Ru(CO) adsorbed on Ru(10-11) / RPBE//rev-vdW-DF2 (remark: the same calculation in rev-vdW-DF2 missed its lab check) / formation energy taking Ru(s), CH4(g), H2O(g) and H2(g) as the reference states 1.87 eV